First-principles data

1. SrZnGa2 (Cmcm), (001) surface, 10.1 Å film: r2SCAN+SOC (remark: doubtful: it includes the strain energy of another functional's geometry) surface energy 0.95 J/m²
2. CoMo$_5$Nb$_6$ (Immm): PET-OMat-S (machine-learned potential) formation energy -0.08 eV per atom
3. Cl$_4$KTl (001) surface (I4$_1$/a), 3.8 Å film: PET-OMat-S (machine-learned potential) surface energy 0.06 J/m²
4. C$_2$N$_5$Nb$_6$W (P1), neutral niobium vacancy (VNb) (site 1 of 6), 28-atom cell, from the pure elements: HSE06 (remark: doubtful: it includes the strain energy of another functional's geometry) formation energy 4.44 eV